At the r2SCAN+rVV10 level, C₁₄H₁₆Ag₂F₆N₆O₈S₂ (C2/m) shows an O–H nearest-neighbor distance of 0.97 angstrom, a C–H nearest-neighbor distance of 1.08 angstrom, a C–N nearest-neighbor distance of 1.33 angstrom, a C–F nearest-neighbor distance of 1.34 angstrom, an O–S nearest-neighbor distance of 1.45 angstrom and an Ag–N nearest-neighbor distance of 2.20 angstrom.

At the r2SCAN level, HfZr2Ir3 (Immm) shows a shear modulus of 79.0 GPa, a Young's modulus E of 210 GPa, a lateral contraction ratio ν of 0.33, a density ρ of 14.3 g/cm³, an inverse volume compressibility of 203 GPa and a universal anisotropy index A^U of 0.50.

At the r2SCAN+U level, FeVO4 (C2/m) shows a conduction-band density-of-states effective mass of 7.1 m0, a 300 K effective density of conduction-band states N_C of 4.8e+20 cm⁻³, a gap to the next-higher conduction band in the same spin channel of 0.02 eV, a hole effective mass of 3.0 m0, a density of states effective mass of holes of 5.5 m0 and an effective density of states at the valence band edge at 300 K of 3.2e+20 cm⁻³.

According to r2SCAN+rVV10 shifted to the HSE06 gap, C₅H₄ClNO₂ (P2₁/c) has an energy at which direct absorption first reaches 1 per micrometre of 3.62 eV, a computed blueshift of the absorption onset from the bandgap of 0.59 eV, an energy at which direct absorption first reaches 10 per micrometre of 3.71 eV, an α at 589 nm (direct transitions only) of 0.00 per μm and a maximum theoretical PV efficiency for a 0.5-micrometer-thick absorber (direct absorption only) of 0.7 %.

According to r2SCAN+rVV10, C₁₅H₁₂N₁₀O₂ (P-1) has a ΔE_f of 0.0 eV/atom.

At the r2SCAN level, Ba₄Mg₃Zn (P4/mmm) shows a real permittivity ε′ at 633 nm of -2.1 and an absorptive part ε_2 of the complex permittivity for 633 nm light of 13.

At the r2SCAN level, CaPd₂Si (Pnma) shows an elastic tensor component C11 of 148 GPa, an elastic tensor component C12 of 95.4 GPa, an elastic tensor component C13 of 77.0 GPa, an elastic tensor component C22 of 205 GPa, an elastic tensor component C23 of 75.7 GPa and an elastic tensor component C33 of 151 GPa.

At the r2SCAN+rVV10 level, Na₂PtI₆ (R-3) shows an average volume per atom of 35 Å^3/atom.

At the r2SCAN+rVV10 shifted to the HSE06 gap level, ZnAs₂F₈ (C2/c) shows a refractive index for 589 nm light polarised at an angle of 5° to the a-axis of 1.56, a n_b(589 nm) of 1.64 and a n (λ = 589 nm, E nearly ⊥ ab) of 1.64.

At the r2SCAN+rVV10 level, LiTlSnS2 (C2/m) shows a V_zz(Sn) of -15.3 ×10²¹ V/m² and an asymmetry parameter of the electric field gradient at Sn of 0.16.

According to r2SCAN+rVV10, CeAgH₂Br₈ (P-1) has a ⟨q_Bader⟩(Ag) of 0.65 e, a ⟨q_Bader⟩(Ce) of 2.04 e, a ⟨q_Bader⟩(H) of 0.20 e and a ⟨q_Bader⟩(Br) of -0.39 e.

According to r2SCAN, Y3Ga3Si2 (Cmcm) has a shear modulus of 50.1 GPa, a Young's modulus E of 125 GPa, a lateral contraction ratio ν of 0.25, a density ρ of 5.30 g/cm³, an inverse volume compressibility of 80.5 GPa and a universal anisotropy index A^U of 0.51.

According to r2SCAN, Th3P4-type U₃As₄ has a ΔE_f of -1.1 eV/atom. When it is measured, the formation enthalpy is -720 kJ/mol (298 K).

According to r2SCAN, Ti₄Ni₁₅Cu (P4/mmm) has a ρ × λ (worst axis) of 71.3 ×10⁻¹⁶ Ω m² and a current spin polarization of 0.0 %.

According to r2SCAN, Ti12CoAl3 (P4/mmm) has an average QTAIM atomic volume of Ti of 14.2 Å3, an average QTAIM atomic volume of Co of 21.7 Å3 and an average QTAIM atomic volume of Al of 22.4 Å3.

At the r2SCAN+U level, LiGaVO₄ (C2/m) shows a V–O nearest-neighbor distance of 1.89 angstrom, a Ga–O nearest-neighbor distance of 1.95 angstrom and a Li–O nearest-neighbor distance of 1.96 angstrom.

According to r2SCAN, NaMg₃(HPO₄)₂(PO₄) (C2/c) has a V_zz(Na) of 1.23 ×10²¹ V/m², an asymmetry parameter of the electric field gradient at Na of 0.98, a magnitude of the Na quadrupole coupling constant of 3.09 MHz, a highest nuclear quadrupole resonance frequency of sodium of 1.78 MHz, a V_zz(H) of 1.49 ×10²¹ V/m² and an asymmetry parameter of the electric field gradient at H of 0.32.

At the r2SCAN level, Rb3LaV2O8 (P21/m) shows a V_zz(La) of -14.9 ×10²¹ V/m², an asymmetry parameter of the electric field gradient at La of 0.21, a magnitude of the La quadrupole coupling constant of 74.3 MHz and a highest nuclear quadrupole resonance frequency of lanthanum of 15.8 MHz.

According to r2SCAN+rVV10, Y₄SbAsSe₂ (P2/m) has an imaginary part of the interband dielectric function at 3 eV of 7.3 and an imaginary part of the interband dielectric function at 5 eV of 7.9.

At the r2SCAN level, Ca₂Ni₄SnGe₃ (P-4m2) shows a real permittivity ε′ at 633 nm of -7.5 and an absorptive part ε_2 of the complex permittivity for 633 nm light of 11.

According to r2SCAN+U, olivine lithium ferrophosphate has an elastic tensor component C44 of 43.2 GPa, an elastic tensor component C55 of 52.4 GPa and an elastic tensor component C66 of 44.9 GPa.

According to r2SCAN+U, CoMnSc₂O₆ (P2₁/c) has a depth of the other spin channel's band edge below the valence band maximum of 0.12 eV and an energy of the other spin channel's band edge above the conduction band minimum of 0.70 eV.

At the r2SCAN level, BiF₃ (bismuth fluoride) (Cmcm) shows a Bi–F nearest-neighbor distance of 2.21 angstrom.

According to r2SCAN, La6FeSn2S14 (P3) has an average volume per atom of 24 Å^3/atom.

At the r2SCAN level, ScBe5 (P6/mmm) shows an imaginary part of the interband dielectric function at 0.5 eV of 47, an imaginary part of the interband dielectric function at 0.75 eV of 19, an imaginary part of the interband dielectric function at 1 eV of 11, an imaginary part of the interband dielectric function at 1.25 eV of 11, an imaginary part of the interband dielectric function at 1.5 eV of 12 and an imaginary part of the interband dielectric function at 2 eV of 15.

At the r2SCAN level, CaNbO₃ (P-1) shows a formation energy relative to the convex hull of 98 meV/atom, an energy of cohesion of 6.43 eV/atom and a density ρ of 4.61 g/cm³.

According to r2SCAN+U, Na4MnTeO6 (C2) has a formation energy relative to the convex hull of 9 meV/atom, a density ρ of 4.33 g/cm³ and a SOC-corrected formation energy of -1.832 eV/atom.

According to r2SCAN, Y2RuSn (P4/mmm) has a CIELAB lightness L* of 78, an a* of 0.00, a yellowness (b*) of 3 and a CIELAB chroma of 3.

At the r2SCAN+U level, Y₂Be₂FeSi₂O₁₀ (P2₁/c) shows a formation energy relative to the convex hull of 0.0 meV/atom and a density ρ of 4.39 g/cm³. Experimentally, it has a density of 4.41 g/cm³ (gadolinite, synthetic).

At the r2SCAN level, Sc6NiPt5 (Cmmm) shows a real permittivity ε′ at 633 nm of -5.9 and an absorptive part ε_2 of the complex permittivity for 633 nm light of 7.9.

According to r2SCAN, Rb₄SnO₄ (P-1) has a conduction-band density-of-states effective mass of 0.42 m0, a 300 K effective density of conduction-band states N_C of 6.9e+18 cm⁻³, an energy separation between the two lowest conduction bands of 1.69 eV, a hole effective mass of 6.7 m0, a density of states effective mass of holes of 6.3 m0 and an effective density of states at the valence band edge at 300 K of 4e+20 cm⁻³.

According to r2SCAN, YPd₂Ag (P4/mmm) has a Pd–Ag nearest-neighbor distance of 2.90 angstrom and an Y–Pd nearest-neighbor distance of 2.90 angstrom.